Simulation summary

We ran PBE on PbHfO<sub>2</sub>S (No. 123) and found that its min. optical phonon freq. at Γ (imag. as negative) is -142.6 cm-1.
In the lab, BeTe (F-43m) shows a band gap of 2.8 eV (indirect). We ran HSE06@PBE on wurtzite BeTe and found that its theoretical VBM–CBM gap is 2.89 eV.
When Cd<sub>6</sub>Se<sub>5</sub>Te (No. 146) is calculated with HSEsol, the theoretical VBM–CBM gap is 1.49 eV.
Experiment gives AlSb (F-43m) a bulk modulus of 59 GPa (zincblende). When cubic AlSb is calculated with LDA, the bulk elastic modulus is 56 GPa.